Calculated properties

| Compound | Space group | Case | Method | Result |
|---|---|---|---|---|
| ScHfB4 | C2/m, No. 12 | - | DFT (PBEsol) | minimum eigenvalue of the electron-phonon resistivity tensor ρ_e-ph at 300 K 7.39 micro-ohm cm; ratio of the resistivity along the least conductive direction to that along the most conductive 1.48; electron-phonon resistivity at 77 K in the Ziman approximation 0.40 micro-ohm cm; phonon-limited temperature coefficient of resistivity α (300 K) 0.540 % per K; Drude relaxation time at 300 K 24.9 fs; plasma frequency (PBEsol) 4.83 eV |
| CsB3Se5 | P21/c, No. 14 | gap: HSE06, wavelength: 589, thickness: 500 | an independent-particle absorption spectrum (r²SCAN, shifted to HSE06's gap) | calculated optical absorption edge minus bandgap 0.23 eV; n at 589 nm 2.40; birefringence Δn at 589 nm 0.067 |